Simulation summary

Q: What does transition-state theory on r²SCAN+rVV10 give for tricarbonyl(2,3-dimethylbutadiene)ruthenium adsorbed on a-Ta2O5 with an OH site density of 4.7 sites/nm² (cell footprint 1.27 nm²) (remark: not checked against measurements; one patch of a glass that a learned potential made; the slab has a lower form)?
A: The Ea(molecular desorption, 250 °C) in the Arrhenius rate law is 1.06 eV, the log10 of the pre-exponential for desorption of the adsorbed molecule without reaction, in s⁻¹, at 250 °C is 18.3, the common logarithm of k_des in s⁻¹ for the molecularly adsorbed species leaving intact at 150 °C is 5.6, the common logarithm of k_des in s⁻¹ for the molecularly adsorbed species leaving intact at 250 °C is 8.1, the common logarithm of k_des in s⁻¹ for the molecularly adsorbed species leaving intact at 350 °C is 9.7 and the common logarithm of k_des in s⁻¹ for the molecularly adsorbed species leaving intact at 450 °C is 10.8.

Q: What does harmonic transition-state theory on RPBE//rev-vdW-DF2 give for the step in which adsorbed Mo(CO)6 and adsorbed O react to give adsorbed Mo(CO)5 and adsorbed CO2 on Mo(111)?
A: The log10 kb (s⁻¹ per site, unit coverages) at 300 °C is -0.6.

Q: What does rev-vdW-DF2 on r²SCAN+rVV10 geometries give for one Ar atom in amorphous carbon-doped silicon oxide (SiCOH) with a methyl/Si molar ratio of unity (represented by Si22C22O33H66) (lowest-energy site in one cell, centered 2.66 Å from the nearest atom of the pristine glass, shortest contact Ar–H 2.77 Å) (remark: not checked against measurements; the glass is a bond-switching model)?
A: The gas insertion energy E_ins (w.r.t. the free gas, negative for binding) is -0.18 eV.

Q: What does DFT-LDA give for a 5-layer stack of BN in Ab Ca Ac Cb Bc stacking (bottom-up stacking notation, uppercase anions) (remark: not checked against measurements)?
A: The in-plane lattice parameter a constrained to the monolayer value is 2.489 Å, the electrostatic potential offset between vacuum plateaus (top minus bottom) is -1.0 mV and the out-of-plane polarization P_2D (positive upward) is -0.009 pC/m.

Q: What does r²SCAN+rVV10 give for the band of the antisymmetric C-H stretch of CH3 bonded to Ga (4 modes per cell) at the reacting site after the step O-H* + GaMe3 → O-GaMe2* + CH4 on α-cristobalite SiO2(101) slab bearing 4.9 single silanols (≡Si-OH) per square nanometer of surface (cell covering 1.6 square nanometres) (remark: such values missed their lab check in r2SCAN+rVV10; the product may have lower forms)?
A: The harmonic band position averaged over modes with intensities as weights is 3114 cm^-1, the anharmonic wavenumber ν̃_anh (Morse approximation) is 2987 cm^-1 and the vibrational wavenumber in the harmonic approximation with hydrogen exchanged for deuterium is 2304 cm^-1.

Q: What does r²SCAN+rVV10 on rev-vdW-DF2 geometries give for an ordered monolayer of the thiol C12H26S (R-SH → RS* + ½ H2, R = dodecyl) on clean Ta(110) (Γ = 5.21 molecules nm⁻², 2/cell) (remark: not checked against measurements)?
A: The ΔE_rxn per molecule (vs uncoated surface + gas, negative if favourable) is -3.79 eV and the WF of the uncoated surface is 5.02 eV.

Q: What does ωB97M-V//ωB97X-D3(BJ) give for the gas-phase ion-pair formation e⁻ + WF5(OiPr) → WF5⁻ + OiPr⁺ (rearranged) + e⁻ (remark: not checked against measurements)?
A: The 0 K thermochemical limit for the reaction is 7.08 eV.

Task: estimate the r²SCAN+rVV10 on r²SCAN geometries result for cleavage fracture along a (01-12) sheet of H_i defects in rhombohedral Al2O3 (R-3c) (corundum phase, H areal density 8.2 nm⁻² or 2 per in-plane primitive cell, neutral supercell, cut across a 1.35 Å interlayer spacing, O termination on both sides) (remark: not checked against measurements; may depend on the slab's thickness).
Answer: segregation energy per H atom from the bulk to the relaxed fracture surface (negative for an embrittler) -1.71 eV, relative shift of the relaxed separation work from the pure-crystal value -51.0 % and relaxed work of separation W_sep (both surfaces combined) 2.15 J/m^2

Q: What does optB88-vdW on rev-vdW-DF2 geometries give for an ordered monolayer of the thiol C4H10S (R-SH → RS* + H*, R = butyl, H* on a surface anion) on bare rutile SnO2(110) (remark: this kind of calculation missed its lab check; sensitive to the slab's thickness; at one density or more, the slab's gap closes, so charge may pass between its sides)?
A: The most stable coverage by energy per molecule (among 2.33, 3.11 and 4.66) is 2.33 molecules/nm².

Q: What does PBE0-D3(BJ) give for the gas-phase reaction GeI → Ge + I (remark: spin-orbit coupling is treated only roughly)?
A: The bond dissociation enthalpy at 298 K is 278.4 kJ/mol and the molar reaction entropy Δ_rS_m at 298 K and 1 bar is 84 J/(mol K).

Q: What does r²SCAN+rVV10 give for F-covered Ir(111) at a coverage of 23.6 F atoms/nm², starting from the clean surface (simulation cell with a 0.76 nm² cross-section parallel to the surface) (remark: a rebuilt layer, which a real surface needn't reach)?
A: The average Bader charge on added F atoms coordinated to 1 Ir is -0.49 e and the mean bonded F-Ir interatomic distance, added F attached to 1 Ir is 1.868 Å.

Q: What does r²SCAN on HSE06 geometries give for Y on Hf's site in monoclinic HfO2 (P21/c) (charge +1, spin 1, about C1 symmetry, nucleus: Hf with 7 O at 2.04 to 2.22 Å, 2.14 Å from the atom with the most spin) (remark: a lower, rearranged state exists)?
A: The spin density integrated over the atom's Voronoi cell is -0.015 electrons.

Q: What does DFT (PBEsol) give for an atomic O adsorbate on the (0001)-oriented surface of hexagonal Ru (P63/mmc) (unreconstructed vicinal (01-19) surface with alternating A and B steps, mean terrace width 10.5 Å, O at the close-packed B step (triangular microfacet), bound to 1 step-edge, 1 terrace and 2 step-foot Ru atoms, one O per 8.1 Å of step length)?
A: The vertical distance above the unrelaxed step edge is -0.65 Å, the lateral distance from the unrelaxed step edge (positive towards the lower terrace) is 1.76 Å and the minimum O-Ru distance is 2.04 Å.

Task: estimate the ωB97M-V//ωB97X-D3(BJ) result for gaseous CrOCl (name: chlorooxochromium) (remark: not checked against measurements; spin-contaminated).
Answer: vertical ionisation energy (VIE) 9.52 eV

Task: estimate the r²SCAN+rVV10 result for (Y, Sc)-codoped Pbcn HfO2 with 3.12% Y and 3.12% Sc on the cation sublattice and 1.56% compensating vacancies on the O sublattice (stress-free, Hf30YScO63 SQS supercell, one configuration) (remark: not checked against measurements).
Answer: E − E_Pca2_1 83.9 meV per formula unit

Task: estimate the r²SCAN+rVV10 result for (Mg, Si)-codoped GaN in the rocksalt structure (16.7% and 16.7% of cation sites, respectively) (stress-free, Ga32Mg8Si8N48 SQS supercell, one configuration) (remark: not checked against measurements).
Answer: unit-cell edge length a 4.180 Å

Task: estimate the CCSD(T)//PBE0-D3(BJ) result for the gas-phase reaction GaH2(OiPr) → GaH2 + OiPr (remark: not checked against measurements).
Answer: bond dissociation enthalpy at 298 K 412.0 kJ/mol

Task: estimate the r²SCAN+rVV10 result for P21/c-phase Hf0.5Zr0.5O2 with 6.25% of cation sites Y, 3.12% of cation sites Ce and 1.56% of O sites vacant to compensate charge (stress-free, Zr15Hf14Y2CeO63 SQS supercell, one configuration).
Answer: average Born effective charge of Y 3.90 e, average Born effective charge of Hf 5.15 e, average Born effective charge of Zr 5.24 e, average Born effective charge of Ce 5.33 e and average Born effective charge of O -2.60 e

Task: estimate the r2SCAN meta-GGA result for an O atom (bonded to 4 In; 2.88 Å from the defect) at an O vacancy (charge +2; the missing O was bonded to 2 In and 1 Ga; nearest metals In at 2.4 Å, Ga at 2.6 Å, Ga at 2.8 Å, In at 3.0 Å and Ga at 3.2 Å) in amorphous In-Ga-Zn oxide (In:Ga:Zn = 1:2:1) (remark: not checked against measurements; a learned potential made the glass; without the cell's charged background, about 0.2 eV higher per unit of positive charge; with the core hole its sign may differ).
Answer: O 1s BE shift (initial state only) vs. mean O BE of the defect-free film 0.04 eV and initial-state ΔBE(O 1s) vs. the same atom without the defect 0.06 eV

Task: estimate the r²SCAN+rVV10 result for the reaction Hf(OiPr)4 → Hf(OiPr)3* + OiPr* (Hf(OiPr)4 = tetraisopropoxohafnium) on clean Cu(111) (cell footprint 1.48 nm²).
Answer: dTS(Hf–O) of the bond cleaved in the reaction 2.96 Å and lower bound on ν_imag of the transition state 36 cm^-1

Task: estimate the DFT (PBEsol) result for the band of the symmetric B-H stretch of BH3 bonded to Si (one mode per cell) at the reacting site after the step B2H6(g) → BH3* + BH3(g) (at an adatom and the nearest rest atom (bare Si and bare Si)) on clean Si(111)-2×2 with adatoms (cell covering 1.5 square nanometres) (remark: the product may have lower forms).
Answer: mean internuclear distance r of the bonds taking part in the stretch 1.225 Å

Q: What does optB88-vdW//rev-vdW-DF2 give for the reaction Mo((CH3)3CN)* → Mo(CH3C(CH2)(CH3)N)* + H* on Mo/Si-terminated tetragonal MoSi2(110) (remark: this method puts whole depositions too far uphill)?
A: The reaction energy with each species adsorbed separately is 0.23 eV.

Task: estimate the HSE06 on r²SCAN+rVV10 geometries result for Mg-doped tetragonal (P42/nmc) Hf0.5Zr0.5O2 with Mg on 3.12% of cation sites and compensating vacancies on 1.56% of O sites (epitaxially strained to the (111) plane of the polar phase at 0% biaxial strain, in its own lowest-energy orientation, single Zr16Hf15MgO63 SQS) (remark: not checked against measurements).
Answer: HOMO energy relative to the polar Pca2_1 film, anion-aligned -0.11 eV and lowest unoccupied level relative to that of the polar Pca21 film, aligned at the anions 0.41 eV

Task: estimate the CCSD(T)//PBE0-D3(BJ) result for the gas-phase reaction Si3H8 + HF → SiH2(SiH3)F + SiH4 (remark: not checked against measurements).
Answer: heat of reaction at 298 K (ΔH, negative if exothermic) -112.5 kJ/mol

Q: What does LAK on r²SCAN geometries give for an O atom (bonded to 3 In; to 4 In without the defect; 3.60 Å from the defect) at an O vacancy holding one H (charge -1; as H on metal; the missing O was bonded to 2 In and 1 Zn; nearest metals In at 1.6 Å, In at 1.8 Å, Zn at 2.2 Å, Zn at 2.6 Å and In at 3.4 Å) in low-density amorphous InGaZnO4 (5.24 g/cm³) (remark: such values missed their lab check; a learned potential made the glass; metals trap two of the electrons, and in HSE06 such forms are almost never as stable as charge +1)?
A: The ¹⁷O C_Q is 4.47 MHz.

Q: What does r²SCAN+rVV10//rev-vdW-DF2 give for SiCl2OH(a) → SiCl2(a) + OH(a) at the Si-terminated WSi2(112) surface, tetragonal polymorph (remark: the same calculation in rev-vdW-DF2 missed its lab check; no saddle, as the path falls straight to the products)?
A: The barrier along the proposed path, relative to the adsorbed reactant is 0.04 eV.

Task: estimate the HISS result for an O vacancy with added 2 F near the interface of HfO2 on Si(001) (0.3 Å into the amorphous HfO2 from interface 1, the upper (001) face of Si against HfO2) (remark: one site in one model; shallow levels aren't counted).
Answer: stable charge state throughout the Si band gap 0.00 e

Task: estimate the rev-vdW-DF2 result for cyclo[CCCHCHCHCH] adsorbed on Al-terminated RuAl(100).
Answer: minimum adsorbate–surface C–Al distance 2.00 Å and maximum C-C bond length within the adsorbate 1.43 Å

Task: estimate the r2SCAN meta-GGA result for a tungsten-for-aluminum substitution in rhombohedral AlF3.
Answer: dNN(W–F) at q = +3 1.83 Å, W displacement from the ideal lattice site, charge state +3 0.02 Å, dNN(W–F) at q = +2 1.88 Å, W displacement from the ideal lattice site, charge state +2 0.00 Å, dNN(W–F) at q = +1 1.95 Å and W displacement from the ideal lattice site, charge state +1 0.00 Å

Task: estimate the PBE0-D3(BJ)/SMD//B3LYP-D4 result for the reaction of Si(NH2)3–NHBH2 (model compound for SiBN) with HF and the H3O⁺ ion that cleaves the Si–N linkage in water (3 extra explicit H2O, [preassociated etchant] = 1 M, associative mechanism) (remark: this method missed its lab check; in ωB97M-V/SMD it lies below a neighboring minimum, so is no barrier from that side).
Answer: ΔG‡(TS2, H transfer) measured from the separated reactants at 25 °C -51.9 kJ/mol

Q: What does r²SCAN+rVV10 give for a slab of Pca2_1 Hf0.5Zr0.5O2(111) in contact on both sides with the (111) surface of short-circuited copper electrodes (6 cation planes thick, ordered alloy, fcc Cu strained to fit the film, abrupt single-domain model, polarization counted from cubic fluorite, at the interface that the polarization points toward) (remark: not checked against measurements; the electrode is strained by up to 5.7%)?
A: The interfacial separation (outermost film cations to first electrode plane) is 2.79 Å, the out-of-plane buckling of the electrode's atomic layer adjacent to the film is 0.45 Å, the electrode Bader charge (half nearest the interface) is -0.72 e/nm², the average Bader charge of the film's outermost O atoms is -1.31 e and the signed distance from the film's outermost cation plane to its outermost oxygen atom (outward positive) is 0.88 Å.

Task: estimate the r²SCAN+rVV10 result for the reaction BuPO3H2 → O2P(OH)Bu* + H* (by O-H scission; BuPO3H2 = butylphosphonic acid) on Ru(0001) surface covered by disordered RuO2 with 3.8 OH/nm² (Ru native-oxide model) (cell footprint 1.57 nm²) (remark: not checked against measurements; one patch of a glass that a learned potential made).
Answer: ΔE, separated reactants → adsorbed products -2.13 eV